{"formula": "clean α-Al2O3(0001)", "case": "surface Al atom (bonded to 3 O, and to O of the adsorbate; 0.4 Å above the adsorbate-free surface's top heavy atom) beside reacted HCOOH (split into CHO2 (on Al) and H (on O)), surface coverage 0.73 nm⁻²", "xc": "PBEsol ΔSCF on r2SCAN+rVV10 geometries", "remark": "other products may be lower", "core-level Al 2p3/2 binding-energy shift (relative to the substrate's own line) [eV]": -0.46}
{"formula": "bare, unpassivated (110) RuAl", "case": "surface Al atom (bonded to 6 Ru and 2 Al, and to Mo of the adsorbate; 0.3 Å below the adsorbate-free surface's top heavy atom) beside intact adsorbed MoCl5, surface coverage 1.00 nm⁻²", "xc": "RPBE ΔSCF on r2SCAN+rVV10 geometries", "remark": "its lab check passed, but had no case like this; at best metastable, as a reacted form is lower", "core-level Al 2p3/2 binding-energy shift (relative to the substrate's own line) [eV]": -0.18}